First-principles data

crystal & case & method & remark & harmonic frequency [cm^-1] \\
\hline
otherwise H-passivated (110) surface of Si & band of the twist of SiH2 bonded to Cl and Si (one mode per cell) at the reacting site after the step SiH2Cl2(g) → SiH2Cl* + Cl* (at two bonded surface atoms (bare Si and bare Si)), simulation cell of 1.3 nm² & DFT (PBEsol) & the product may have lower forms & 670 \\